Simulation summary

| crystal | space group | case | method | remark | result |
|---|---|---|---|---|---|
| Hf | P6$_3$/mmc | 1/3[$\bar{1}$$\bar{1}$23](11$\bar{2}$2) slip | r²SCAN | not checked against measurements | unstable stacking-fault energy, relaxed only along the normal 1318 mJ/m²; position of the unstable stacking fault as a fraction of the slip vector (normal relaxation only) 0.69; maximum restoring stress, relaxation along the plane normal only 12.49 GPa |
| gaseous Ti(NH2)(NMe2) | - | name: amido(dimethylamido)titanium | B2GP-PLYP-D3(BJ)//ωB97X-D3(BJ) | not checked against measurements; a structure keeps a stray imaginary mode | vertical ionization energy 6.03 eV; adiabatic ionization potential 5.96 eV; EA_v 0.13 eV |
| TiO$_2$ (anatase, 8 f.u.) with Y on 2 of the Ti sites and 2 Li in interstitial positions | - | lowest-energy config. found, stress = 0, SG P$\bar{1}$, ideal anatase axes, a ≤ b, single domain, const. strain, T = 0 K | LDA | the same calculation in r2SCAN+rVV10 missed its lab check; the anatase cell is partly reconstructed | min. principal dielectric constant (static) 26.8; second-largest principal static dielectric constant 31.2; largest principal static dielectric constant 54.6 |
| dissociation of adsorbed CH$_3$I into CH$_3$* and I* on Al-terminated Al$_3$Ti(110) | - | - | rev-vdW-DF2 | not checked against measurements | reaction energy with each species adsorbed separately -1.28 eV |
| isolated neutral Br–Rb atom pair | - | lowest-energy state found, classical scattering from the repulsive branch, as a function of c.m. collision energy | scalar-relativistic Hartree-Fock | not checked against measurements | diffusion cross section at 100 eV 5.06 Å²; diffusion cross section at 300 eV 2.94 Å²; diffusion cross section at 1000 eV 1.50 Å²; diffusion cross section at 3000 eV 0.789 Å² |
| dissociation step *CHNC → *CH + *CN on the (10$\bar{1}$1) facet of Ru | - | - | r2SCAN+rVV10//rev-vdW-DF2 | not checked against measurements | reaction energy with each species adsorbed separately -1.68 eV |
| otherwise H-terminated Ge(110) | - | reaction SnH3* → SnH* + H2(g) (elimination from an adsorbed fragment; the group's H leaves with one of its own H atoms) at two bonded surface atoms (Ge-SnH3 and Ge-H), 1.36 nm² surface cell | ωB97M-V//r2SCAN+rVV10 with a CCSD(T) cluster correction | not checked against measurements; the surface rearranged as it relaxed | energy of reaction to the separated products 0.58 eV; energy of reaction to the adsorbed products (desorption not included) 0.48 eV; energy of desorption of the gaseous product 0.10 eV |
| ZnO with dual cation substitution by Na (25%) and Ga (25%) in the layered-hexagonal (h-BN-type) phase, layers held planar | - | relaxed lattice parameters and positions (zero stress), one Zn$_{24}$Na$_{12}$Ga$_{12}$O$_{48}$ SQS, no configurational averaging | r²SCAN | not checked against measurements | ΔE vs. wurtzite (B4) 54.5 meV per formula unit |
| GaAs | F$\bar{4}$3m | (110) APB with an in-plane rigid-body translation, with an in-plane translation away from the ideal structure | PBEsol on r2SCAN geometries | not checked against measurements | planar fault energy 648 mJ/m² |
| ZnInGaO4 | R3m | Sc on In's site, ordered model, neutral, 1e20 defects/cm³, averaged over directions | HSE06 (partly with r2SCAN force constants) + T-matrix and Boltzmann transport | the same calculation in r2SCAN missed its lab check; the real, disordered material conducts heat much less well | k$_L$ (T = 300 K, boundary scattering length 20 nm) 5.64 W/mK; k$_L$ (T = 300 K, boundary scattering length 100 nm) 10.1 W/mK; k$_L$ (T = 300 K, boundary scattering length 1000 nm) 17.1 W/mK |
| In-Ga-O in the amorphous phase (In:Ga at. ratio 1:5) | - | Ga atom (neighbours O at 1.90, 1.92, 1.94, 1.95 and 2.02 Å; H at 2.07 Å; nearest metal Ga at 2.90 Å; 2.07 Å from the defect) at interstitial H (charge 0; as H on metal; nearest metals Ga at 2.1 Å, Ga at 2.1 Å, Ga at 2.6 Å, Ga at 3.0 Å and Ga at 3.1 Å) | LAK on r2SCAN geometries | a learned potential made the glass; the isotropic part lacks core polarization; this form is never the stable one in HSE06 | isotropic hyperfine parameter for ⁶⁹Ga -129 MHz; principal ⁶⁹Ga hyperfine coupling constant of smallest magnitude -114 MHz; principal value of A(⁶⁹Ga) with the second-largest magnitude -136 MHz; ⁶⁹Ga hyperfine principal value (largest in magnitude) -138 MHz |
| reaction Zr(MeCp)* → Zr(cyclo[C(CH2)CHCHCHCH])* + H* on Si-terminated ZrSi2(021) (axes c < a < b) | - | - | harmonic transition-state theory on rev-vdW-DF2 | this method missed its lab check on barriers; the barrier may be too low, as DFT didn't follow the whole path | lg(k$_{fwd}$/s⁻¹) at 200 °C 1.3; lg(k$_{fwd}$/s⁻¹) at 300 °C 3.3; lg(k$_{fwd}$/s⁻¹) at 400 °C 4.7; log₁₀(k_−1/s⁻¹), reverse step, per site with θ = 1 for each reacting adsorbate, T = 300 °C 2.5 |
| HCHO adsorbed on Si(100)-(2×1), with one H on each dimer atom | - | coverage 0.85 per nm², reacted: CH3O (with H from the surface, on Si) | RPBE-D3//r2SCAN+rVV10 | not checked against measurements; other products may be lower | reactive chemisorption energy, gas-phase reference (negative = exothermic) -1.72 eV |
| RuAl | Pm$\bar{3}$m | copper on an aluminum site at an antiphase domain boundary lying on (110), displacement vector 1/2[1$\bar{1}$1], after lateral displacement from the ideal structure | r²SCAN | - | shortest interatomic distance from Cu at the site adjacent to the fault plane (closest site) 2.581 angstrom; shortest interatomic distance to Cu at a site far from the fault 2.561 angstrom; relaxation volume far from the fault -1.2 Å3 |
| substitutional N at the O site in amorphous In$_2$O$_3$ | - | - | HSE06 (relaxed in HSE06) | a learned potential made the glass; not checked against measurements, and a related check on crystals missed | site-to-site variation (standard deviation) of the +1/-1 defect level 0.23 eV; site-to-site variation (standard deviation) of the +1/0 defect level 0.41 eV; site-to-site variation (standard deviation) of the 0/-1 defect level 0.41 eV; width (standard deviation) of the distribution over sites of VBM-referenced (+1/-1) transition levels 0.26 eV; width (standard deviation) of the distribution over sites of VBM-referenced (+1/0) transition levels 0.42 eV; width (standard deviation) of the distribution over sites of VBM-referenced (0/-1) transition levels 0.41 eV |
| F$_2$ adsorbate on a fluorinated m-HfO$_2$($\bar{1}$11) slab, 18.3 F atoms/nm² | - | coverage 0.76 per nm², reacted: split into 2 × F (on Hf), 1 F-F bond opened | rev-vdW-DF2//r2SCAN+rVV10 | not checked against measurements; the surface is metastable, as it has a lower form; other products may be lower | reactive chemisorption energy, gas-phase reference (negative = exothermic) -3.35 eV |
| HfO$_2$ (polar orthorhombic Pca2₁) doped with Mg on 3.12% of the cation sublattice and charge-balanced by vacancies on 1.56% of O sites | - | (111) layer under equibiaxial strain of -3%, one Hf$_{31}$MgO$_{63}$ special quasi-random cell, domain-wall-free switching with interchange of spacer and polar sublayers | r²SCAN | not checked against measurements | polarization switching barrier 42.0 meV per formula unit; reaction energy of polarization switching, E$_{final}$ − E$_{initial}$, without dopant rearrangement 30.5 meV per formula unit; P$_s$ along c (ΔP/2) 53.6 μC/cm2 |
| wz-Al$_{0.75}$Sc$_{0.25}$N with a cation-site B concentration of 8.33% | - | (0001)-oriented film at +1% biaxial strain, single Al$_{32}$Sc$_{12}$B$_4$N$_{48}$ special quasirandom structure, monodomain | r²SCAN | not checked against measurements | stiffness matrix element C11 292 GPa; stiffness matrix element C12 129 GPa; stiffness matrix element C13 119 GPa; stiffness matrix element C33 224 GPa; stiffness matrix element C44 107 GPa |
| bare monoclinic ZrO2(-111) | - | N atom (bonded to 2 C, and to Zr of the surface) of intact adsorbed pyridine, coverage 0.75 per nm² | PBEsol ΔSCF on r2SCAN+rVV10 geometries | its lab check passed, but had no case like this | N 1s core ionization energy (relative to the vacuum level of the surface with no adsorbate, calibrated using one experimental peak) 405.20 eV |
| clean TiN(100) surface | - | reaction Ru(dmbd)(CO)3 → Ru(dmbd)(CO)2* + CO* (Ru(dmbd)(CO)3 = tricarbonyl(2,3-dimethylbutadiene)ruthenium) at a full inhibitor layer of butylphosphonic acid (bound by BuPO3H2 → PC4H10O3* + ½ H2; 5.6 per nm²), less one molecule per cell,, in-plane cell area 1.78 nm², pressure of the gas 10 Pa | transition-state theory on optB88-vdW//r2SCAN+rVV10 | not checked against measurements; from a constrained structure, not a true saddle; its electronic state is in doubt; with estimated vibrations | E$_a$(from adsorbed state, 250 °C) in the Arrhenius rate law 4.53 eV; base-10 logarithm of the unimolecular rate constant from the adsorbed state in s⁻¹ at 250 °C -31.8 |
| amorphous SiO2 with 4.1 OH per nm² | - | reaction O-H* + Zr(NMe2)4 → O-Zr(NMe2)3* + HNMe2 (Zr(NMe2)4 = tetrakis(dimethylamido)zirconium) at a full inhibitor layer of bis(dimethylamino)dimethylsilane (bound by SiMe2(NMe2)2 + H* → SiC4H12N* + C2H7N; 2.1 per nm²), 1.45 nm² cell | r2SCAN+rVV10 | one patch of a glass that a learned potential made; the slab has a lower form | partial charge of the reacting O atom at the transition state from Bader analysis -1.54 e; partial charge of the reacting H atom at the transition state from Bader analysis 0.61 e; partial charge of the reacting Zr atom at the transition state from Bader analysis 2.37 e; partial charge of the reacting N atom at the transition state from Bader analysis -1.27 e |
| gas-phase dissociative electron attachment e⁻ + Ir(Me-amd) → Ir + Me-amd⁻ | - | Me-amd: N,N'-dimethylacetamidinato | PBE0-D3(BJ)//ωB97X-D3(BJ) | not checked against measurements; includes a large, rough spin-orbit shift | thermochemical reaction threshold ΔE(0 K) 1.35 eV |
| HfSi | Pnma | (010) surface, axes: 6.9 × 3.8 × 5.2 Å | r2SCAN+rVV10//rev-vdW-DF2 | not checked against measurements | γ$_{surf}$ 2.20 J m⁻² |
| wz-AlN with a cation-site Y concentration of 8.33% | - | (0001) layer biaxially strained by 0%, one Al$_{44}$Y$_4$N$_{48}$ quasirandom cell, no configurational averaging | r2SCAN+rVV10 | - | mean Z* of Al normal to the c axis 2.55 e; average Born effective charge of Al, ∥ c 2.70 e; mean Z* of Y normal to the c axis 3.20 e; average Born effective charge of Y, ∥ c 3.35 e; mean Z* of N normal to the c axis -2.61 e; average Born effective charge of N, ∥ c -2.76 e |
| gas-phase dissociative ionization e⁻ + SiF2(NMe2) → SiF2⁺ + NMe2 + 2 e⁻ | - | - | B2GP-PLYP-D3(BJ)//ωB97X-D3(BJ) | not checked against measurements | thermochemical reaction threshold ΔE(0 K) 12.75 eV |
| amorphous Si$_3$N$_4$ with 4.3 NH$_2$ and 4.3 NH per 100 Å² of surface | - | H2O adsorbed on a full inhibitor layer of benzenethiol (bound by PhSH + NH2* → C6H5S* + NH3; 3.4 per nm²), in-plane cell area 1.16 nm², pressure of the gas 10 Pa | transition-state theory on r2SCAN+rVV10 | this method missed its lab check on layers' densities and losses; one patch of a glass that a learned potential made; the slab has a lower form | common logarithm of the fraction of sites occupied by the intact molecule at equilibrium at 250 °C, disregarding reactions -9.0 |
| Cu$_2$O(100) with 5.6 bridging OH/nm² (model of native copper oxide) | - | reaction HfCl4 → HfCl3* + Cl* at a full inhibitor layer of butylphosphonic acid (bound by BuPO3H2 + OH* → PC4H10O3* + H2O; 5.6 per nm²), in-plane cell area 1.43 nm², pressure of the gas 10 Pa | transition-state theory on r2SCAN+rVV10 | not checked against measurements; a surface atom is drawn up, over an unknown barrier; from a constrained structure, not a true saddle; the final products' energy is unknown; with estimated vibrations | log₁₀ of the net reaction rate per surface site (s⁻¹) at 150 °C, side reactions ignored -67.3; log₁₀ of the net reaction rate per surface site (s⁻¹) at 250 °C, side reactions ignored -54.5; log₁₀ of the net reaction rate per surface site (s⁻¹) at 350 °C, side reactions ignored -45.8 |
| isolated neutral Lu–Os atom pair | - | lowest electronic state found, relative to the separated-atom limit | scalar-relativistic MP2 | not checked against measurements | potential energy of interaction with the atoms 0.8 Å apart 767.3 eV; potential energy of interaction with the atoms 0.9 Å apart 441.0 eV; potential energy of interaction with the atoms 1 Å apart 257.8 eV |
| α-MoTe$_2$ | - | point defect $\mathrm{Sn_{Te}}$, Δμ$_i$ = 0 for all elements, relative to the elemental phases | HSE06 | not checked against measurements | formation energy (E$_F$ = E$_g$/2) 1.99 eV; most stable charge state with the Fermi level at midgap 0.00 e; formation energy (charge 0, Fermi level at VBM) 1.99 eV; formation energy (charge -1, Fermi level at VBM) 2.68 eV; formation energy (charge -2, Fermi level at VBM) 3.64 eV |
| Ge-H cleavage in Ge(GeH$_3$)$_2$(OH)-H by F⁻ (Ge cluster model, aqueous) | - | 3 additional explicit water molecules, 1 M etchant, direct pathway without adduct formation | ωB97M-V/SMD//B3LYP-D4 | this method missed its lab check; rough, as its top isn't a saddle; ωB97M-V's barriers for Ge and SiGe are far above those from measured etch rates | activation free energy at 25 °C (largest rise from the reactants or any earlier minimum) 145.5 kJ mol⁻¹; log10(k$_{Eyring}$/s⁻¹) per bond at 25 °C with 1 mol/L etchant -12.7; per-bond log_10(k$_{TST}$/L mol⁻¹ s⁻¹) at 25 °C in the dilute limit -12.7 |
| tetragonal (P42/nmc) phase of Hf$_{0.5}$Zr$_{0.5}$O$_2$ doped with Mg on 3.12% of cation sites, with 1.56% of the O sites vacant for charge compensation | - | lattice-matched to the polar phase's (111) plane under +2% biaxial strain, own minimum-energy orientation, cation disorder from a single Zr$_{16}$Hf$_{15}$MgO$_{63}$ SQS | r2SCAN+rVV10 | not checked against measurements; the tetragonal cell is distorted, and is tetragonal only on average | calculated band gap (counting any defect levels) 4.51 eV |
| isolated neutral S–Lu atom pair | - | lowest electronic state found, relative to the separated-atom limit | scalar-relativistic ωB97M-V | not checked against measurements | potential energy of interaction with the atoms 0.6 Å apart 858.0 eV; potential energy of interaction with the atoms 0.7 Å apart 502.4 eV; potential energy of interaction with the atoms 0.8 Å apart 310.5 eV; potential energy of interaction with the atoms 0.9 Å apart 194.8 eV; potential energy of interaction with the atoms 1 Å apart 122.3 eV; potential energy of interaction with the atoms 1.1 Å apart 77.55 eV |